Simulation summary

| Formula | Symmetry | Case | Functional | Remark | Result |
|---|---|---|---|---|---|
| B4 Co4 Fe1 Ni3 | #38 | cobalt-site ruthenium (RuCo) (next to 4 B, 2 Co and 9 Ni), on 1 of 12 sublattice sites | HSE06 | doubtful: it includes the strain energy of another functional's geometry | substitution energy 0.19 eV |
| Co1 Fe5 Mn2 | #187 | (11-20) facet, d_slab = 3.7 Å | MEAM (force field) | - | specific surface energy 2.15 J/m² |
| Bi2 O6 U1 | #164 | (11-20) facet, d_slab = 5.8 Å | MACE-MPA-0 (machine-learned potential) | - | specific surface energy 0.39 J/m² |
| BeZn4S5 | I-4m2 | (100) surface, 3.7 Å film | r2SCAN | - | ionization potential 6.23 eV |
| A15 Mo3Si | #223 | molybdenum-site lanthanum (LaMo), on 1 of 24 sublattice sites | HSE06 | - | electronic DOS in a window of about ±0.4 eV centered on the Fermi energy 0.412 states/eV per atom |
| Ba2 S3 Sr1 | #164 | (10-10) facet, d_slab = 15.2 Å | r2SCAN | - | ionization potential 3.79 eV |
| Au2 Sb1 Sn1 | #166 | (11-20) facet, d_slab = 8.1 Å | HSE06 | - | calculated electronic band gap 0.00 eV |
| Co3Ag | Pmmn | - | WC | - | net magnetization 1.32 μB/atom |
| Co3 Si1 | #194 | cobalt-site vanadium, on 1 of 18 sublattice sites | r2SCAN | - | average of the 12 shortest interatomic distances from the doping site 2.462 Å; volumetric strain based on volume per atom 1.490 % |
| Hf4 In1 Mg1 N2 | #187 | neutral hafnium antisite on the indium site (HfIn), calculated in a cell of 32 atoms | PBEsol | - | electronic DOS in a window of about ±0.4 eV centered on the Fermi energy 0.533 states/eV per atom |
| La2Rh2In3 | C2/m | - | HSE06 | - | electronic DOS in a window of about ±0.2 eV centered on the Fermi energy 0.525 states/eV per atom |
| Fr2 Mg1 S2 | #72 | - | HSE06 | - | lattice parameter a 7.583 Å; unit-cell parameter b 14.17 Å; unit cell dimension c 6.588 Å |
| Ca2 N1 P3 Sn1 Zr1 | #6 | - | PBEsol | - | electronic DOS in a window of about ±0.4 eV centered on the Fermi energy 0.193 states/eV per atom; mixing enthalpy with respect to P2/m Ca2ZrSnN4 and P2/m Ca2ZrSnP4 69.97 meV atom⁻¹ |
| Pd2 Sn1 Y1 | #194 | neutral tin antisite on the palladium site (SnPd), calculated in a cell of 32 atoms | HSE06 | - | electronic DOS in a window of about ±0.4 eV centered on the Fermi energy 0.376 states/eV per atom |
| Hf6 Ni1 Te2 | #157 | neutral vacancy on the hafnium sublattice (VHf) (11-fold site), 27-atom cell, μi = μi(pure element) | PBEsol | - | E_f 1.54 eV |
| Ga2 Mg5 Rh4 | #2 | (001) facet, d_slab = 22.4 Å | r2SCAN | - | ⟨dNN⟩ 2.553 Å; film thickness measured between the outermost atomic centers 21.11 Å; minimum interatomic distance 2.387 Å |
| Sc4Rh8Zn2InGe | C2/m | - | r2SCAN | - | calculated electronic band gap 0.00 eV |
| Bi2 Ga2 Sb2 Te9 | #12 | - | SOGGA | doubtful: the average over energy may be far from the value at the Fermi level itself, and can even change the other way | electronic DOS in a window of about ±0.4 eV centered on the Fermi energy 0.322 states/eV per atom |
| C1 Ti2 | #227 | - | WC | - | electronic DOS in a window of about ±0.4 eV centered on the Fermi energy 0.540 states/eV per atom |
| Mo1 Nb2 S8 Sn1 | #156 | niobium-site bismuth (BiNb) (site 2 of 2), on 1 of 6 sublattice sites | HSE06+D3(BJ) | doubtful | net μ_spin per cell 3.813 μ_B |
| Pr2CuO4 | I4/mmm | (100) surface, 3.9 Å film | PBEsol | - | net magnetization 0.43 μB/atom |
| Al1 In1 Sb2 | #160 | - | r2SCAN | - | calculated Eg^dir 0.843 eV |
| InHBr | C2/m | (010) surface, 13.1 Å film | HSE06 | - | calculated electronic band gap 2.83 eV |
| In1 Ir2 Mg1 | #225 | magnesium-site calcium (CaMg), on 1 of 8 sublattice sites | PBEsol | - | substitution energy 0.69 eV |
| Hg6 Se1 Te5 | #3 | neutral selenium antisite on the tellurium site (SeTe) (site 2 of 3), calculated in a cell of 24 atoms | HSE06 | - | calculated maximum gap around the Fermi energy 1.422 eV; calculated gap between the highest occupied and lowest unoccupied levels 1.422 eV |
| Au1 Cu1 F6 | #14 | (010) facet, d_slab = 11.0 Å | HISS | doubtful: it includes the strain energy of another functional's geometry | specific surface energy -0.13 J/m² |
| Nb2PtSi2 | C2/m | neutral Pt vacancy, 30-atom cell | HSE06 | doubtful: the average over energy may be far from the value at the Fermi level itself, and can even change the other way | electronic DOS in a window of about ±0.4 eV centered on the Fermi energy 0.281 states/eV per atom |
| Ti4Ru5Si | P4/mmm | (101) surface, 11.9 Å film | r²SCAN+SOC | doubtful: it includes the strain energy of another functional's geometry | specific surface energy 3.08 J/m² |
| chalcopyrite CuBSe2 | #122 | (110) facet, d_slab = 3.7 Å | r2SCAN | - | ionization potential 5.83 eV |
| Ag1 C2 N3 | #62 | - | r²SCAN0 | - | calculated maximum gap around the Fermi energy 6.053 eV; calculated gap between the highest occupied and lowest unoccupied levels 6.053 eV |
| As1 Mg1 Pt1 | #216 | - | r2SCAN | - | E_f -0.67 eV atom⁻¹ |
| C1 Co1 Fe2 Ga1 | #10 | carbon-site sulfur (SC), on 1 of 6 sublattice sites | r2SCAN | - | lattice parameter a 3.843 Å; unit-cell parameter b 3.789 Å; unit cell dimension c 3.882 Å; average of the 6 shortest interatomic distances from the doping site 2.148 Å; volumetric strain based on volume per atom 4.238 % |